Calculated properties

| formula | space group | system | method | mean voltage for removing all the Li, by HSE06 with that share of exact exchange [V] |
|---|---|---|---|---|
| LiFePO4 | Pnma | element: Li, share: 35 | DFT-HSE06 | 3.27 |